Calculated properties

With DFT (r2SCAN), we obtain for Ba5P2F4 [P3m1, no. 156] a volume of 27 Å^3/atom.

Calculations on Bi3RhZrIr3O14 [C2/m, no. 12] with DFT (r2SCAN) yield a volume of 12 Å^3/atom.

Calculations on YAl4N5 [R3m, no. 160] with DFT (r2SCAN) yield a volume of 11 Å^3/atom.

Calculations on Hf2Ta5W6 [R-3m, no. 166] with DFT (r2SCAN) yield a volume of 18 Å^3/atom.

With DFT (r2SCAN), we obtain for Sr2HfO3 [Immm, no. 71] a volume of 17 Å^3/atom.

With DFT (r2SCAN), we obtain for Ti2CuAl3 [P6_3/mmc, no. 194] a volume of 15 Å^3/atom.

With DFT (r2SCAN), we obtain for La5Cu2As [P2_1/c, no. 14] (nonmagnetic calculation) a volume of 28 Å^3/atom.

Calculations on CuGe2Sb2 [P-3m1, no. 164] with r2SCAN+rVV10 yield a volume of 24 Å^3/atom.

Calculations on ZrMoO5 [P2_1/c, no. 14] with r2SCAN+rVV10 yield a volume of 14 Å^3/atom.

With DFT (r2SCAN), we obtain for AlBrF4 [P2_1/c, no. 14] a volume of 15 Å^3/atom.

With DFT (r2SCAN), we obtain for MoO [P4_1, no. 76] a volume of 12 Å^3/atom.

With DFT (r2SCAN), we obtain for V2Mn4Si5 [Ibam, no. 72] a volume of 12 Å^3/atom.

Calculations on Bi2CuCoO6 [P-1] with r2SCAN+U+rVV10 yield a volume of 12 Å^3/atom.

Calculations on Al2O2(CO3) [Pca2_1, no. 29] with HSE06+D3 yield a volume of 10 Å^3/atom.

Calculations on Co3GaC [Pm-3m, no. 221] with DFT (r2SCAN) yield a volume of 10 Å^3/atom.

With hybrid DFT (HSE06), we obtain for CaCuO2 [C2/m] a volume of 12 Å^3/atom.

With r2SCAN+rVV10, we obtain for Sc3Si4Bi3 [P21/m] a volume of 23 Å^3/atom.

Calculations on BaInNb2N5 [P6_3/mmc, no. 194] with DFT (r2SCAN) yield a volume of 16 Å^3/atom.

Calculations on BaAg4O3 [Ibam, no. 72] with DFT (r2SCAN) yield a volume of 18 Å^3/atom.

Calculations on SnMoSe5 [C2, no. 5] with r2SCAN+rVV10 yield a volume of 26 Å^3/atom.

With DFT (r2SCAN), we obtain for SnGe5Si [C2, no. 5] a volume of 24 Å^3/atom.

With DFT (r2SCAN), we obtain for LaNbO3 [Pca2_1, no. 29] a volume of 14 Å^3/atom.

With DFT (r2SCAN), we obtain for Ti2RuO6 [Cmmm, no. 65] a volume of 10 Å^3/atom.

With DFT (r2SCAN), we obtain for Sr2Ag2O3 [C2/m, no. 12] a volume of 17 Å^3/atom.